harmonic transition-state theory on r2SCAN+rVV10//rev-vdW-DF2 gives the reaction PhEt* + O* → cyclo[C(CH2CH2)CHCHCHCHCH]* + OH* on Ru(10-15) (PhEt: ethylbenzene) (remark: the same calculation in rev-vdW-DF2 missed its lab check on barriers) a log10 of the forward rate constant in s⁻¹ (200 °C, per site at unit coverages) of -3.7, a log10 of the forward rate constant in s⁻¹ (300 °C, per site at unit coverages) of -1.0, a log10 of the forward rate constant in s⁻¹ (400 °C, per site at unit coverages) of 1.0 and a log10 of the backward rate constant in s⁻¹ (300 °C, per site at unit coverages) of -0.3.